Simulation summary

r2SCAN+rVV10 gives β-Si3N4(0001) terminated by 6.0 OH and 6.0 NH per nm², after substitution of 4.0 OH per nm² by Br (surface unit cell of 1.50 nm²) (remark: from a provisional projection; the starting surface has a lower form) a mean ICOHP of the intact Si–N back bonds before modification, for surface Si bonded to 1 Br of the added atoms of -8.18 eV and a mean ICOHP of the intact Si–N back bonds after modification, for surface Si bonded to 1 added Br of -8.15 eV.
r2SCAN+rVV10 gives formerly bare NbN(100) after exchanging 5.2 N per nm² for F at 3 F per N (surface unit cell of 0.78 nm²) (remark: a rebuilt layer, which a real surface needn't reach; from a provisional projection; the slab may be too thin) an average ICOHP per intact Nb–N backbond prior to modification, for raised surface Nb coordinated to 5 added F of -3.66 eV and a mean ICOHP after surface treatment for the intact niobium–nitrogen back bonds of a lifted surface Nb attached to 5 added F of -5.76 eV.
r2SCAN+rVV10 gives the clean HfN(100) surface after uptake of 7.4 F atoms/nm² (surface unit cell of 0.81 nm²) (remark: from a provisional projection; r2SCAN+rVV10's magnetism here may be an artefact) a mean ICOHP of the intact Hf–N back bonds before modification, for surface Hf bonded to 1 F of the added atoms of -4.08 eV and a mean ICOHP of the intact Hf–N back bonds after modification, for surface Hf bonded to 1 added F of -3.55 eV.